First-principles data

With PBEsol, we obtain for the (100) surface of AlBP2 [Pmn21] (8.6 Å film) a conduction band minimum below the vacuum level of 4.00 eV.